First-principles data

Formula & Space group & Case & Functional & Remark & Result \\
\hline
KSrBiI$_{6}$ & P312, #149 & - & WC & - & bulk elastic modulus 9 GPa \\
Sc3Sb2Te & Immm & - & GGA-PBEsol & doubtful: it relaxed to a cell whose proportions differ from the given one's by over 8% & volume per atom 24.4 Å3/atom \\
Ca$_{2}$AlTaO$_{6}$ & Fm-3m, #225 & at the lattice parameters of Sr$_{2}$AlTaO$_{6}$ & GGA-PBEsol & without LO-TO splitting & highest Γ-point phonon frequency 865 1/cm \\
ordered Cd$_{0.5}$Hg$_{0.5}$PbS$_{0.5}$Te$_{1.5}$ & Pm, #6 & - & PET-OMAD-S (machine-learned potential) & - & volume per atom 35.5 Å3/atom \\
Mg$_{3}$Hf$_{2}$TiZr$_{3}$Pd$_{3}$ & Cmm2, #35 & - & r²SCAN & - & mean density of states in a window of roughly ±0.4 eV centred on E$_{F}$ 0.574 states/eV per atom; highest Gamma-point phonon wavenumber of the calculated cell 265.5 1/cm; mixing enthalpy with respect to P4mm MgHfZrPd and P4mm MgTiZrPd 7.069 meV/atom \\
AgHg$_{2}$GaSe$_{3}$S & Cm, #8 & - & PET-OMAD-S (machine-learned potential) & - & volume per atom 25.6 Å3/atom \\
In4Al2AsPSb4 & C2 & at 2 GPa & HSE & - & maximum first-shell In–neighbour separation r$_{max}$ 2.766 angstrom; volume strain ε$_{V}$ -3.387 % \\
ordered In$_{0.25}$Ga$_{0.75}$S & Pm, #6 & - & GGA-PBEsol & - & bulk elastic modulus 32 GPa \\
Ti2NiAl3 & P3m1 & - & PET-OMat-S (machine-learned potential) & without LO-TO splitting & highest Γ-point phonon frequency 342 1/cm \\
SnWMoTe$_{6}$ & Cm, #8 & - & rVV10 & - & frequency of the lowest Γ-point optical mode (negative values denote imaginary frequencies) 37.75 1/cm \\
InGaSSe & R3m & -3% biaxial strain in the (0001) plane & PET-OMat-S+D3(BJ) (machine-learned potential) & - & energy difference ΔE with respect to the unstrained lattice 15.13 meV/atom; mean biaxial stress (tension positive) -3.383 GPa \\
Heusler MnPd$_{2}$In & - & - & SOGGA & without LO-TO splitting & highest Γ-point phonon frequency 196 1/cm \\
Rh$_{3}$Al & P6$_{3}$/mmc, #194 & - & HSE & - & theoretical bandgap energy 0.00 eV \\
In$_{2}$Al$_{2}$N$_{3}$As & Pm, #6 & -1% biaxial strain parallel to (001) & BLYP & - & theoretical bandgap energy 0.00 eV \\
B2NP & Pmn21 & at 12 GPa & GGA-PBEsol & without LO-TO splitting & highest Γ-point phonon frequency 1051 1/cm \\
ordered Ga$_{0.5}$Al$_{0.5}$As$_{0.5}$Sb$_{0.5}$ & Pmm2, #25 & under 4.5 GPa pressure & PET-OMat-S (machine-learned potential) & - & volume per atom 25.0 Å3/atom \\